MoSi2O6 [C2/c]
functional: r²SCAN+U
percentage change in lattice constant a for a volume change of 1%: 0.36
percent change in lattice parameter b per 1% change in volume: 0.32
Δc/c (%) per 1% ΔV/V: 0.29

1T-SiTe2, temperature: 300 K
functional: r²SCAN+rVV10
remark: metallic, and in good metals electrons carry most of the heat; the lattice part leaves out scattering by electrons, so may be too high
Wiedemann-Franz electronic thermal conductivity κel at room temperature in PBEsol with spin-orbit coupling: 11 W/m·K
lattice thermal conductivity κL: 6.3 W/m·K
lattice contribution to thermal conductivity in the isotopically pure limit: 6.5 W/m·K
lattice thermal conductivity κL for 100 nm grains: 4.3 W/m·K
lattice component of thermal diffusivity: 4.5 mm²/s
isochoric volumetric heat capacity: 1.41 MJ/(m³ K)
heat-capacity-weighted anharmonic phonon linewidth as a percentage of frequency: 4.1